DFT results

| Crystal | Symmetry | System | Functional | Result |
|---|---|---|---|---|
| (111)-oriented fcc Co surface | - | 6.1-Å-thick slab | WC | DOS near E_F (about ±0.2 eV) 1.280 states/eV per atom; degree of spin polarisation around E_F -76.96 %; largest atomic spin magnetic moment 1.785 μ_B |
| (001)-oriented tetragonal HfSnSe4 surface | I4_1/a, no. 88 | 13.7-Å-thick slab | PBE | DOS near E_F (about ±0.2 eV) 0.377 states/eV per atom |
| PdNiSi2 | - | (010) film, about 11 Å thick (on the ordered crystal's own axes), with Sn for the outermost Si | r2SCAN | DOS near E_F (about ±0.2 eV) 0.360 states/eV per atom |
| (111)-oriented cubic W surface | Im-3m, no. 229 | 5.5-Å-thick slab | PBEsol | DOS near E_F (about ±0.2 eV) 0.823 states/eV per atom |